Calculated properties

V_O centre in the near-interface region of the SiO₂/4H-SiC(11̄00) system, site in the amorphous SiO₂ film, 1.2 Å off interface 2, CN = 2 (Si) by HISS (remark: one site in one model; the defect moves or rebonds away from this site; the same calculation in HSE06 missed its lab check) → transition level above valence band of 4H-SiC (0/-2) 2.87 eV